First-principles data

We ran rev-vdW-DF2 on one chromium atom adsorbed on the bare (001) face of β-phase Mo2N and found that its distance to the closest N atom at the transition state for the easiest surface hop is 2.36 Å, its elevation above the unadsorbed surface's outermost atom at the activated state of the easiest hop is 1.69 Å, its q_Bader at the saddle point of the easiest hop is 0.29 e and its magnitude of the adatom's Hirshfeld spin moment at the transition state of the lowest-barrier hop is 3.83 Bohr magnetons.